First-principles data

Task: estimate the DFT-HSE06 result for CuYSeS (P3m1, No. 156).
Answer: calculated lowest direct bandgap 2.78 eV and calculated band gap in the presence of spin-orbit coupling 2.14 eV

Task: estimate the G₀W₀@r2SCAN result for Ag2CdSiTe3Se (Cm).
Answer: minimum direct band gap Eg (G0W0 on r2SCAN) 1.25 eV and energy of the minimum direct gap above Eg in r²SCAN-based G₀W₀ 0.00 eV

Q: What does r2SCAN+U+rVV10 give for Cu₅Li₂Si₄O₁₄ (P1̄, No. 2)?
A: The maximum on-site magnetic moment is 0.73 μB, the μ_0M_s is 0.00 T and the energetic preference for ferromagnetism over the lowest-lying alternative ordering is -6 meV per magnetic atom.

Q: What does DD-RSH-CAM, as a correction to r2SCAN+rVV10 give for the (001) face of HfSe₂S (P2₁/m, No. 11)?
A: The depth of the valence band maximum below the vacuum level from DD-RSH-CAM is 5.99 eV and the EA (DD-RSH-CAM) is 5.18 eV.

Task: estimate the DFT-r2SCAN result for TiZn2Sn (P4/mmm).
Answer: magnetization M 0.00 μB/atom

Q: What does DFT-r2SCAN give for Ga₄AuPd₃Eu₂ (P4̄m2, No. 115) (remark: the magnetic order is undecided)?
A: The magnetization M is 0.00 μB/atom.

Task: estimate the r2SCAN+rVV10 result for BeNaAs (P6₃/mmc, No. 194).
Answer: density 3.21 g/cm^3, energy relative to competing phases -115 meV/atom and cohesive energy 3.22 eV atom⁻¹
In experiments on it, the density is 3.16 g/cm³ (Ni2In type, directly measured density).

Q: What does r2SCAN+U give for ilmenite-type VCuO₃ (R3̄, No. 148)?
A: The shear modulus is 31 GPa and the Young's modulus is 86 GPa.

Q: What does DFT-r2SCAN give for Hf₆GaN₃ (P2₁/m, No. 11)?
A: The bulk elastic modulus is 172 GPa.

Q: What does DFT-r2SCAN give for CaZrB₂O₆ (R3̄, No. 148)?
A: The calculated band gap is 5.05 eV.

Task: estimate the r2SCAN+rVV10 result for GaCu₂BS₄ (I4̄, No. 82).
Answer: formation energy -0.58 eV atom⁻¹

Q: What does DFT-r2SCAN give for CrPb₃S₅ (P6₃/mcm, No. 193)?
A: The density is 7.01 g/cm^3, the energy relative to competing phases is 130 meV/atom, the cohesive energy is 3.56 eV atom⁻¹ and the DOS at EF is 0.06 per eV per atom.